DFT results

LiAg7 [Fm-3m], +1.5% shear strain between [001] and [110] by GFN1-xTB (tight binding) => strain energy E_s 0.302 meV per atom, tangential stress 0.398 GPa
AuCu3-type ScIn3, (001) in-plane biaxial strain of +1% by PET-MAD-S 1.6 (machine-learned potential) => strain energy E_s 1.118 meV per atom, mean biaxial stress (tension positive) 0.799 GPa
Ta2MoCo9 [R-3m], uniaxial strain ε = -0.8% along [0001] by EAM (force field) => strain energy E_s 0.641 meV per atom, uniaxial normal stress (compression negative) -2.077 GPa
AlCl3, sheet, +2% biaxial strain in its plane by DFT (LDA) => strain energy E_s 3.142 meV per atom, average in-plane stress (tensile positive) 1.058 N/m
Se [P3121], -2.4% biaxial strain in the (0001) plane by revPBE+D3(BJ) => strain energy E_s 3.794 meV per atom, mean biaxial stress (tension positive) -1.191 GPa
KLaTi2O6 [Pmm2], +5.4% shear deformation between [001] and [010] by DFT (PBEsol) => strain energy E_s 10.75 meV per atom, tangential stress 5.410 GPa
Ta2O5 (tantalum(V) oxide) [Cm], uniaxial strain ε = +1.6% along [001] by SevenNet-0 (machine-learned potential) => strain energy E_s 2.512 meV per atom, uniaxial normal stress (compression negative) 3.809 GPa
ferrite (elemental iron), (001) in-plane biaxial strain of -1.5% by SevenNet-l3i5 (machine-learned potential) => strain energy E_s 1.521 meV per atom, mean biaxial stress (tension positive) -1.360 GPa
MoS2, sheet, +1.5% uniaxial strain in its plane, at right angles to a shortest lattice vector by DFT (PBE) => strain energy E_s 2.306 meV per atom, σ_2D (uniaxial, tensile positive) 1.784 N/m
Ge5Sn [P2/m], (001) in-plane biaxial strain of +1.2% by GFN1-xTB (tight binding) => strain energy E_s 2.477 meV per atom, mean biaxial stress (tension positive) 1.329 GPa
Sb2AsPO10 [C2], uniaxial strain ε = +0.75% along [001] by DFT (PBE) => strain energy E_s 0.398 meV per atom, uniaxial normal stress (compression negative) 1.624 GPa
Mg2ZnO3 [C2/m], +1.5% biaxial strain in the (001) plane, other dimensions held by rigid-ion Morse (force field) => strain energy E_s 5.282 meV per atom, mean biaxial stress (tension positive) 5.812 GPa
Ge2SSe, sheet, +2.4% biaxial strain in its plane by DFT (LDA) => strain energy E_s 9.344 meV per atom, average in-plane stress (tensile positive) 1.497 N/m
V2TaNbO8 [C2/m], (100) in-plane biaxial strain of +1.5% by PET-OMat-S (machine-learned potential) => strain energy E_s 4.188 meV per atom, mean biaxial stress (tension positive) 3.990 GPa
Zn3SSe2 [Cmc2_1], (100)-plane biaxial strain: -4.5%, cell clamped out of plane by MACE-MPA-0 (machine-learned potential) => strain energy E_s 45.62 meV per atom, mean biaxial stress (tension positive) -7.827 GPa
VW [Cmmm], (001) in-plane biaxial strain of -1% by MACE-MPA-0 (machine-learned potential) => strain energy E_s 4.350 meV per atom, mean biaxial stress (tension positive) -4.748 GPa